DFT results

* Fe-Au-Pd-Mn compound FeAuPdMn [I-4m2, no. 119]: PBEsol density 12.23 g/cm³, mean distance to the nearest neighbour 2.709 Å, lattice constant a 3.832 Å, lattice constant c 7.660 Å, mean distance from the Au site to its 12 nearest neighbours 2.709 Å